crystal, symmetry, case, method, remark, result
monoclinic C3Ge2Si4Sn, Cm, -, HSE06, -, DOS near EF (about ±0.4 eV) 0.113 states/eV per atom
CrB-type BNb, -, "Pd replacing Nb (PdNb), on 1 of 14 sublattice sites", HISS+SOC, -, DOS near EF (about ±0.4 eV) 0.228 states/eV per atom
rhombohedral AuBa3Pd2Sr, R3m, -, PBEsol, -, DOS near EF (about ±0.4 eV) 0.590 states/eV per atom; mixing energy relative to Sr4Pd2Au and Ba4Pd2Au in the R-3m structure 13.69 meV per atom
monoclinic IrMn3RhSe8, Cm, -, r2SCAN, not the ground state, DOS near EF (about ±0.4 eV) 0.289 states/eV per atom; spin polarisation near the Fermi level 48.25 %; maximum spin magnetic moment on a single atom 4.471 Bohr magnetons; mixing energy relative to Mn3Rh2Se8 and Mn3Ir2Se8 in the C2/m structure 0.043 meV per atom
triclinic Se5Sn5Te, P-1, -, HSE06, -, DOS near EF (about ±0.4 eV) 0.359 states/eV per atom
Nb10Si7, P-31m, "Zn substituting for Si (6-fold site), 1 in 14", r2SCAN, -, DOS near EF (about ±0.4 eV) 0.470 states/eV per atom
monoclinic CoNiZr2, P21/m, -, PBEsol, -, DOS near EF (about ±0.4 eV) 0.808 states/eV per atom
monoclinic Ga2GeIn2Te5, Cm, "Pb replacing Ga (PbGa) (site 2 of 2), on 1 of 6 sublattice sites", r2SCAN, -, DOS near EF (about ±0.4 eV) 0.309 states/eV per atom
La3ZrO, Pm-3m, "neutral O vacancy, 40-atom cell", HSE06, -, DOS near EF (about ±0.4 eV) 0.880 states/eV per atom
trigonal CN2Ta2W, P3m1, "neutral missing N atom (VN) (next to 3 Ta and 3 W), calculated in a cell of 24 atoms", r2SCAN, -, DOS near EF (about ±0.4 eV) 0.281 states/eV per atom
tetragonal Al4LaY5, P4/mmm, "neutral missing Al atom (VAl) (site 1 of 2), calculated in a cell of 40 atoms", r2SCAN, -, DOS near EF (about ±0.4 eV) 0.669 states/eV per atom
Y2PtNi3Si4, P-4m2, "Bi substituting for Si (site 1 of 3), 1 in 16", optB88-vdW, -, DOS near EF (about ±0.4 eV) 0.487 states/eV per atom
trigonal Mn3Ti, P3m1, -, PBEsol, -, DOS near EF (about ±0.4 eV) 1.289 states/eV per atom; spin polarisation near the Fermi level -0.86 %; maximum spin magnetic moment on a single atom 2.755 Bohr magnetons
monoclinic C5FTi6, C2/m, -, PBEsol, -, DOS near EF (about ±0.4 eV) 0.316 states/eV per atom
orthorhombic IrPtSc2, Cmmm, "neutral missing Pt atom (VPt), calculated in a cell of 32 atoms", r²SCAN+SOC, -, DOS near EF (about ±0.4 eV) 0.433 states/eV per atom
monoclinic ClFeLiMoO4, P21/m, -, PBEsol, -, DOS near EF (about ±0.4 eV) 0.406 states/eV per atom; spin polarisation near the Fermi level -99.53 %; maximum spin magnetic moment on a single atom 3.356 Bohr magnetons
monoclinic Ge9Sn, Cm, "B replacing Ge (BGe) (site 4 of 5), on 1 of 27 sublattice sites", PBEsol, -, DOS near EF (about ±0.4 eV) 0.127 states/eV per atom
tetragonal GaNbZn2, P4/mmm, "neutral Zn-on-Nb antisite (ZnNb), calculated in a cell of 32 atoms", HISS, -, DOS near EF (about ±0.4 eV) 0.208 states/eV per atom
tetragonal CeIn5Ir, P4/mmm, -, PBEsol, -, DOS near EF (about ±0.4 eV) 1.130 states/eV per atom; spin polarisation near the Fermi level 38.28 %; maximum spin magnetic moment on a single atom 0.588 Bohr magnetons
monoclinic S2Sc3Si, C2/m, "Ti replacing Sc (TiSc) (site 1 of 2), on 1 of 15 sublattice sites", PBEsol, -, DOS near EF (about ±0.4 eV) 0.365 states/eV per atom
NbW3Se7Te, P3m1, "neutral W vacancy (site 2 of 3), 48-atom cell", mBEEF, -, DOS near EF (about ±0.4 eV) 0.314 states/eV per atom
tetragonal NbPt9Zr2, P4/mmm, "neutral Nb-on-Pt antisite (NbPt) (site 2 of 4), calculated in a cell of 24 atoms", LDA, -, DOS near EF (about ±0.4 eV) 0.601 states/eV per atom
monoclinic B4Nb3, C2/m, "In replacing Nb (InNb) (7-fold site), on 1 of 15 sublattice sites", r2SCAN, -, DOS near EF (about ±0.4 eV) 0.261 states/eV per atom
orthorhombic AuCu5Pt6, Immm, "neutral Pt-on-Cu antisite (PtCu) (site 2 of 3), calculated in a cell of 36 atoms", r2SCAN, -, DOS near EF (about ±0.4 eV) 0.923 states/eV per atom